Simulation summary

Task: estimate the r2SCAN meta-GGA result for an H atom (of a hydroxyl; nearest O at 0.975 and 1.80 Å; its O has Zn at 2.10 Å (which has 5 O), In at 2.12 Å (6 O), In at 2.25 Å (6 O)) at interstitial H (charge -1; as a hydroxyl; nearest metals Zn at 2.1 Å, Ga at 2.4 Å, In at 2.5 Å, Zn at 2.6 Å and Zn at 2.7 Å) in amorphous InGaZnO4 (remark: such values missed their lab check, which had only other elements; a learned potential made the glass; metals trap two of the electrons, and in HSE06 such forms are almost never as stable as charge +1; includes a lasting rearrangement of the glass).
Answer: ²H quadrupole coupling constant C_Q 0.247 MHz and EFG asymmetry parameter η 0.11